When Y3InS (Cmcm) is calculated with r2SCAN, the formation energy per atom is -1.26 eV atom⁻¹.
When Ru substituting for Co in Rh4CoAl5 (P4/mmm) (1 in 4) is calculated with PBEsol, the length of lattice vector a is 2.952 angstrom, the cell parameter along the c axis is 14.75 angstrom, the avg. dopant–NN distance (8 neighbors) is 2.520 angstrom and the volume change per atom is 0.651 %.
When a neutral V_Te center (site 1 of 2) in rhombohedral ordered GeS0.25Se0.25Te0.5 (R3m) (32-atom supercell, referenced to the pure elements) is calculated with r2SCAN+rVV10 (remark: doubtful: it includes the strain energy of another functional's geometry), the ΔE_f is 2.19 eV.
When a (0001) slab of hexagonal Ca3Mg4 (P63/m) (5.4-Å-thick slab) is calculated with HSE06, the calculated VBM–CBM gap is 0.00 eV.